Simulation summary

SiH4 on the 2×1 Si(100) surface, each dimer half NH2- and half H-terminated, with the NH2 ends all on one side of the row (non-dissociative adsorption, θ = 0.85 nm⁻²) was studied in rev-vdW-DF2//r²SCAN+rVV10 (remark: not checked against measurements), where its adsorption energy (negative if bound) equals -0.19 eV.
pyrrole adsorbed on amorphous SiO2 with 4.1 Si-CH3 per nm² (non-dissociative adsorption, θ = 0.69 nm⁻²) was studied in r²SCAN+rVV10 (remark: not checked against measurements; one small patch, and a learned potential made the glass), where its adsorption energy (negative if bound) equals -0.68 eV.
ClF adsorbed on hydroxylated α-Al2O3(0001), with 15.3 bridging OH per nm² (coverage 0.73 per nm², intact) was studied in RPBE-D3//r²SCAN+rVV10 (remark: not checked against measurements), where its adsorption energy (negative if bound) equals -0.92 eV.
Within RPBE-D3//r²SCAN+rVV10, atomic N adsorbed on aminated monoclinic HfO2(001), with 3.8 bridging NH2 and 3.8 bridging OH per nm² (0.95/nm² coverage) (remark: not checked against measurements; the surface is metastable, as it has a lower form; at best metastable, as a reacted form is lower in r2SCAN+rVV10; a bond of the surface opens) is found to have an adsorption energy (negative if bound) of -1.66 eV and an adsorption energy (against half a free N2 molecule) of 3.40 eV.